{"compound": "D03 Fe3Ga", "system": "(110) surface plane, 6.0-Å-thick slab", "method": "PBEsol", "density of states within about 0.2 eV of the Fermi energy [states/eV per atom]": 0.929, "spin polarization near EF [%]": -46.23, "largest atomic spin magnetic moment [Bohr magnetons]": 2.419}
{"compound": "Ca3Mg8Sr", "space_group": "P3m1", "system": "V_Mg× defect (site 4 of 4), supercell of 36 atoms", "method": "PBEsol", "density of states within about 0.4 eV of the Fermi energy [states/eV per atom]": 0.706}